First-principles data

fluorinated (1-102) surface of α-Al2O3, with 8.2 terminal and 8.2 bridging F per nm², recoil ejection of AlF3 from the surface, E_kick = 9.952 eV away from the surface along its normal, on AlF3 as a whole incl. bridging ligands, single run, 3 Al-O and 4 F-Al anchoring bonds, Al 1.57 Å below the topmost atom, 1.22 nm² cell, 0 K by r²SCAN molecular dynamics (remark: may be off, as the trajectory didn't conserve energy well) → AlF3 restoring force (t = 159.21 fs) 0.52 eV/Å, AlF3 restoring force (t = 201.02 fs) 0.27 eV/Å, AlF3 restoring force (t = 248.85 fs) 0.16 eV/Å